Calculated properties

When the (103) face of tetragonal LaNiCuSn2 in P4/nmm (no spin) is calculated with r²SCAN, the electron work function is 3.96 eV.
We ran r²SCAN+rVV10 on the (010) face of orthorhombic Hf3AlN in Cmcm and found that its electron work function is 4.81 eV.
We ran r²SCAN+rVV10 on the (2-1-13) surface of Ag3SnTe3 in R-3 and found that its electron work function is 5.12 eV.
When the (10-13) face of trigonal Li2Ni3Zn4 in P-3m1 (no spin) is calculated with r²SCAN, the electron work function is 4.17 eV.
We ran r²SCAN on the (21-30) surface of Zr2Fe3Si in P63/mmc and found that its electron work function is 3.86 eV.
We ran r²SCAN on the (2-1-13) face of rhombohedral MgPt3Ga3 in R-3 and found that its electron work function is 4.34 eV.
We ran r²SCAN on the (201) face of tetragonal HfNi4P2 in P42/mnm (no spin) and found that its electron work function is 4.54 eV.
We ran r²SCAN on the (001) surface of Ti4WC5 in I4/m and found that its electron work function is 3.89 eV.
When the (130) face of orthorhombic Zr4TlC2 in Cmcm is calculated with r²SCAN, the electron work function is 3.62 eV.
We ran r²SCAN on the (100) face of tetragonal Y4GeSe3 in I4/mmm and found that its electron work function is 2.77 eV.
When the (10-10) face of hexagonal Sc2AsSe in P63/mmc is calculated with r²SCAN, the electron work function is 3.66 eV.
When the (001) face of orthorhombic Y3BeGe2 in Pnma is calculated with r²SCAN+rVV10, the electron work function is 3.50 eV.
We ran r²SCAN on the (11-20) face of rhombohedral Ir2Ge3 in R-3c and found that its electron work function is 4.65 eV.
When the (201) face of monoclinic Ta2Mo2C3 in C2/m is calculated with r²SCAN, the electron work function is 3.98 eV.
When the (100) face of tetragonal Ru4Rh5 in I4/mmm is calculated with r²SCAN, the electron work function is 4.44 eV.
We ran GGA-PBEsol on the (110) face of cubic ScTaRu2 in Fm-3m and found that its electron work function is 4.32 eV.
When the (01-15) face of rhombohedral Sc3MgNi4 in R-3m (no spin) is calculated with r²SCAN, the electron work function is 3.44 eV.
When the (11-22) face of hexagonal Hf5Ge3N in P63/mcm is calculated with r²SCAN, the electron work function is 3.79 eV.
We ran r²SCAN on the (110) face of tetragonal LaHfPd6 in P4/mmm and found that its electron work function is 3.69 eV.
When the (0001) face of rhombohedral Sc2Cu5Ga3 in R-3m is calculated with r²SCAN, the electron work function is 4.21 eV.
When the (100) face of orthorhombic Y2AlGe3 in Pnma is calculated with r²SCAN, the electron work function is 4.12 eV.
We ran r²SCAN on the (10-10) face of hexagonal Al2C in P63/mmc and found that its electron work function is 3.28 eV.
We ran r²SCAN on the (001) face of monoclinic Nb2S in C2/m and found that its electron work function is 3.61 eV.
When the (321) face of bcc niobium is calculated with r²SCAN, the electron work function is 4.09 eV. In the lab, Nb (Im-3m) shows a work function of 4.19 eV (thermionic emission).
We ran r²SCAN on the (201) face of orthorhombic HfRhSi in Pnma and found that its electron work function is 4.11 eV.
We ran r²SCAN on the (110) surface of Ho5BeS4 in I4/m and found that its electron work function is 2.75 eV.
When the (10-10) face of epsilon-niobium nitride is calculated with r²SCAN, the electron work function is 3.42 eV. Measurements on NbN (phase not stated) find a work function of 3.92 eV.
We ran r²SCAN+rVV10 on the (001) face of orthorhombic PuBi2 in Cmcm and found that its electron work function is 3.70 eV.
When the (015) face of orthorhombic NbV2B4 in Immm is calculated with r²SCAN, the electron work function is 4.56 eV.
We ran r²SCAN on the (110) face of cubic AlHf3N4 in Pm-3m and found that its electron work function is 2.51 eV.
We ran r²SCAN on the (321) face of cubic vanadium in Im-3m and found that its electron work function is 4.21 eV. Experimentally, V (Im-3m) has a work function of 4.11 eV (approximate, photoelectric threshold).
When the (101) surface of RuAs in Pnma is calculated with r²SCAN, the electron work function is 4.97 eV.